Computed values

| compound | symmetry | case | theory | result |
|---|---|---|---|---|
| trigonal Na₇Cd₂ | No. 164 | - | r²SCAN+rVV10 | width of the photon-energy range with indefinite permittivity 0.00 eV; C* value in CIELAB colour space 2; lightness in CIE L*a*b* colour space 94; CIE a* -1; b* value 2; smallest eigenvalue of the plasma frequency tensor 5.03 eV |
| tetragonal AgZn₂BO₄ | No. 121 | - | an optimally tuned hybrid with spin-orbit coupling | theoretical Eg 2.8 eV |
| tetragonal Bi₂NiO₆ | No. 136 | u: 13.0, double counting: following, bands: r2scan, kelvin: 600, wavelength: 633 | r²SCAN+DMFT at 600 K with U = 13 eV and with a U on the anions | DMFT-calculated reflectivity R at λ = 633 nm 18 %; optical absorption coefficient α at λ = 633 nm (DMFT) 2.7 per μm; E(α = 5 μm⁻¹) in DMFT (insulator) 2.2 eV; fraction of incident solar energy absorbed by the 200 nm insulating layer in DMFT 46 % |
| tetragonal Ag₂MgSiTe₄ | No. 121 | - | r²SCANh | theoretical Eg^dir 1.52 eV; theoretical band gap including spin-orbit coupling 1.32 eV; calculated density 5.18 g/cm³; energy above the convex hull of competing phases 16 meV atom⁻¹ |
| monoclinic ScAl₃N₄ | No. 8 | temperature: 300, grain: 20, mass of: Al, mass: 69.7 | Boltzmann equation in r²SCAN, with Al's mass set to 69.7 | Tr(κph)/3 at room temperature from the phonon Boltzmann equation at the r2SCAN level, with one atomic species assigned a different mass 72.52 W m-1 K-1; largest principal value of the r2SCAN BTE lattice thermal conductivity tensor at room temperature with the mass of one element artificially altered 90.64 W m-1 K-1; lattice thermal conductivity along the least conductive direction at room temperature (BTE, r2SCAN, one element's atomic mass modified) 58.42 W m-1 K-1; κ_lat anisotropy ratio (max/min) at room temperature from the r2SCAN phonon BTE with mass substitution on a single element 1.55; r2SCAN BTE isotope-pure κph at room temperature, averaged over directions, with one element assigned a different mass 72.54 W m-1 K-1; mean fractional linewidth ⟨Γ/ω⟩ at room temperature from the phonon BTE (r2SCAN, one element assigned a different mass) 0.40 % |
| trigonal GaAlN₂ | No. 156 | - | a calculation of effective masses (r²SCAN on HSE06's structure, without spin-orbit coupling) | splitting between the top two valence bands at the VBM 0.00 eV |
| AgCdGaTe3 | Cm | - | r²SCAN+rVV10 | theoretical Eg^dir 0.30 eV |
| triclinic Mg₈V₅O₁₆ | No. 2 | gap: own, wavelength: 589, thickness: 50 | r²SCAN+U with independent particles and r²SCAN+U's gap, where absorption reaches 1 per μm | E(α = 1 μm⁻¹) 1.27 eV |